Simulation summary

compound; space group; theory; result
rhombohedral Sc₂FeZn₃; R-3m, no. 166; r2SCAN meta-GGA; "shortest Zn–Zn bond length 2.58 Å; dNN(Fe–Zn) 2.59 Å; dNN(Sc–Zn) 3.01 Å"
rhombohedral K₂ScV₃F₁₂; R-3m, no. 166; r²SCAN+U; "dNN(Sc–F) 2.00 Å; dNN(V–F) 2.00 Å; dNN(K–F) 2.91 Å"
monoclinic Cs₃Ce₂ThS₆; C2/m, no. 12; r²SCAN+rVV10; "dNN(Th–S) 2.82 Å; dNN(Ce–S) 2.90 Å; dNN(Cs–S) 3.47 Å"
orthorhombic Y₃Pd₂Ag; Cmmm, no. 65; r2SCAN meta-GGA; "dNN(Y–Pd) 3.03 Å; dNN(Y–Ag) 3.07 Å"
orthorhombic MgRh₂P; Cmcm, no. 63; r2SCAN meta-GGA; "dNN(Rh–P) 2.36 Å; dNN(Mg–Rh) 2.77 Å"
tetragonal TaV₄W₅; P4/mmm, no. 123; r2SCAN meta-GGA; "dNN(V–W) 2.66 Å; dNN(Ta–W) 2.77 Å"
monoclinic GaSn₄; C2/m, no. 12; r2SCAN meta-GGA; "shortest Ga–Ga bond length 2.73 Å; dNN(Ga–Sn) 2.99 Å; shortest Sn–Sn bond length 3.04 Å"
tetragonal Y₄Mg₅; I4/mmm, no. 139; r2SCAN meta-GGA; "shortest Mg–Mg bond length 3.18 Å; dNN(Y–Mg) 3.20 Å"
orthorhombic CsYbAlTe₃; Cmcm, no. 63; r²SCAN+rVV10; "dNN(Al–Te) 2.59 Å; dNN(Yb–Te) 3.09 Å; dNN(Cs–Te) 3.83 Å"
NbRhSe4; Pmn21; r²SCAN+rVV10; "dNN(Nb–Se) 2.45 Å; dNN(Rh–Se) 2.48 Å"
orthorhombic GeSCl₂; Pnna, no. 52; r²SCAN+rVV10; "dNN(Ge–Cl) 2.13 Å; dNN(Ge–S) 2.21 Å"
tetragonal CrSb₂O₂Se₃; I4/mmm, no. 139; r2SCAN meta-GGA; "dNN(Sb–O) 2.25 Å; dNN(Cr–Se) 2.49 Å"